Calculated properties

C₁₂H₁₁NO₃S₂ (P2₁); HSE06; theoretical bandgap energy 3.98 eV
C₂₄H₃₂Cl₂N₈O₂Pt (P1̄); HSE06; theoretical bandgap energy 3.49 eV